Crystal	Space group	System	Method	Remark	Local spin population from Voronoi analysis [electrons]
monoclinic hafnium dioxide	-	Nb-Mg pair (Nb_Hf–Mg_Hf), charge 0, spin 1/2, about C1 symmetry, nucleus: Hf with 7 O at 2.03 to 2.23 Å, 2.17 Å from the atom with the most spin	r2SCAN on HSE06 geometries	this charge is never the stable one	-0.013
4H-carborundum	P6₃mc	Pd-on-Si substitution, 4H polytype, charge -2, spin 1, on the hexagonal site of Si, about C3v symmetry, nucleus: C with 3 Si at 1.81 to 1.83 Å and 1 Pd at 2.09 Å, 2.09 Å from the atom with the most spin, mean of 3 alike	r2SCAN on HSE06 geometries	the ground state is unsure	0.243
ordered Hf₀.₅Zr₀.₅O₂	Pc	Ta-C pair (Ta_Hf–C_O), polar orthorhombic phase, Hf and Zr in alternate (001) planes, charge 0, spin 1/2, on the O site with 2 Hf and 1 Zr at a mean 2.11 Å, about C1 symmetry, nucleus: Hf with 6 O at 2.05 to 2.25 Å and 1 C at 2.23 Å, 2.23 Å from the atom with the most spin	PBEsol on HSE06 geometries	this charge is never the stable one	0.006